Task: estimate the r²SCAN result for Pd2Co3Pt2Ni (I-4m2) (-0.75% biaxial strain in the (100) plane).
Answer: spin polarisation in the vicinity of the Fermi level -64.61 %, largest single-site spin moment (m_max) 2.237 Bohr magnetons and mean in-plane stress σ∥ (positive = tensile) -1.635 GPa